Simulation summary

Task: estimate the PBEsol on HSE06 geometries result for Li at the Ga position complexed with Li at the Ga position (Li_{Ga}–Li_{Ga}) in beta-Ga2O3 (No. 12) (charge -1, spin 1/2, on the Ga site with 4 O at a mean 1.84 Å and the Ga site with 4 O at a mean 1.84 Å, about C2 symmetry, nucleus: Li with 4 O at 1.87 to 2.10 Å, part of the defect, 1.91 Å from the atom with the most spin, mean of 2 alike) (remark: the sign means little, as η is near 1).
Answer: quadrupole coupling constant χ(⁷Li) -0.23 MHz